Task: estimate the HSE06 on r2SCAN geometries result for a Ga atom (bonded to 4 O; 2.41 Å from the defect) at an O vacancy holding two H (charge +2; as one H on metal and a hydroxyl; the missing O was bonded to 4 Ga; nearest metals Ga at 1.8 Å, Ga at 2.0 Å, Ga at 2.2 Å, Ga at 2.2 Å and Ga at 3.3 Å) in amorphous In-Ga oxide (In:Ga = 1:2) (remark: such values missed their lab check; a learned potential made the glass).
Answer: NQCC C_Q for Ga-71 30.4 MHz

Q: What does r2SCAN meta-GGA give for aluminum diffusing interstitially in zinc-blende GaAs (path: the lowest for long-range travel, charge +3) (remark: this method missed its lab check)?
A: The migration volume (positive if pressure raises the barrier) is 0.4 Å³, the slope of migration energy vs. tensile biaxial strain in the (001) plane is -2 meV/%, the smallest signed change in migration barrier per unit tensile strain over all orientations, uniaxial stress along [110] is -5 meV/% and the (∂E<sub>m</sub>/∂ε)_max over orientations, uniaxial stress along [110], tension positive is 3 meV/%.